The neutral S vacancy in tetragonal USiS (P4/nmm, #129) (24-atom cell, μi = μi(pure element)) was studied in PBEsol, where its formation energy equals 4.67 eV. Within PBEsol, Sr3Ca3Zn4Ga2 (P3m1) is found to have a DOS within ~0.4 eV of EF of 0.616 states/eV per atom and an energy relative to the composition-weighted average of Ca₃Zn₂Ga and Sr₃Zn₂Ga in their P3̄m1 forms of 11.96 meV/atom. Within LDA, a (101)-oriented tetragonal Sc₅Ni₄Zn surface (P4/mmm, #123) (thickness t = 12.4 Å) (remark: doubtful) is found to have a DOS within ~0.2 eV of EF of 0.796 states/eV per atom. a (100)-oriented orthorhombic HfZr₂N surface (Cmc2₁, #36) (thickness t = 8.0 Å) was studied in PBEsol, where its calculated energy band gap equals 0.00 eV.